Formula & Case & Method & Remark & Result \\
\hline
Si(100)-(2×1) with two H atoms per dimer, one at each end & surface Si atom (bonded to H and 2 Si, and to F of the adsorbate; 0.1 Å above the adsorbate-free surface's top heavy atom; one of 2 alike) beside reacted XeF2 (split into Xe (with no bond to the surface) and 2 × F (on Si)), adsorption density 0.85 nm⁻² & r²SCAN on r²SCAN+rVV10 geometries & other products may be lower & Bader charge of Si (ground state) 1.36 e; Bader charge of Si (with the core hole, counting its charge) 0.46 e; range of the initial-state Si 2p3/2 shifts over the like atoms (highest less lowest) 0.08 eV \\
surface of dried amorphous SiO$_2$, with exposed Si atoms under strain and 1.4 free OH per square nanometre & Si atom (bonded to 3 H and N; one of 3 alike) of intact adsorbed trisilylamine, adsorption density 0.69 nm⁻² & r²SCAN on r²SCAN+rVV10 geometries & one small patch, and a learned potential made the glass; the surface is metastable, as it has a lower form; at best metastable, as a reacted form is lower & Bader charge of Si (ground state) 2.70 e; Bader charge of Si (with the core hole, counting its charge) 1.93 e; adsorbate's gain of Bader electrons with the core hole (which overstates the charge transfer) 0.13; range of the initial-state Si 2p3/2 shifts over the like atoms (highest less lowest) 0.05 eV \\
beta-Si$_3$N$_4$ & Nb substituting for Si (Nb$_\text{Si}$), charge +1, atom: Si with 4 N at 1.72 to 1.75 Å, 3.0 Å from the defect & r2SCAN & - & Bader charge of Si (ground state) 3.08 e; change in the Bader charge of Si (from the perfect crystal) 0.00 e \\